Computed values

Crystal  Case  Method  Site-projected magnetic moment of the W (atomic spheres) at 16.19 fs [μ_B]  Site-projected magnetic moment of the W (atomic spheres) at 31.59 fs [μ_B]  Site-projected magnetic moment of the W (atomic spheres) at 49.19 fs [μ_B]  Site-projected magnetic moment of the W (atomic spheres) at 71.19 fs [μ_B]  Site-projected magnetic moment of the W (atomic spheres) at 95.39 fs [μ_B]  Site-projected magnetic moment of the W (atomic spheres) at 125.19 fs [μ_B]
surface obtained by adding 1.2 H atoms per nm² to bare W(110)  recoil ejection of W from the surface, kick along the outward normal to W, 10 W-W and 1 W-H bonds to the surface, 1.10 Å below the highest atom, 0.85 nm² cell at 0 K, one trajectory at 11.1 eV recoil  r2SCAN molecular dynamics  0.00  1.51  2.22  3.33  3.90  4.17